First-principles data

At the r2SCAN meta-GGA level, monoclinic SiGe5N8 (space group Pm) (biaxially strained by -0.8% in the (001) plane) shows a lattice parameter along the a axis of 7.902 angstrom, a cell parameter along the b axis of 3.027 angstrom, a c of 8.001 angstrom, a density ρ of 5.017 g cm⁻³, an avg. NN distance r_NN of 1.799 angstrom and a shortest Si–X distance (X in the first shell) of 1.733 angstrom.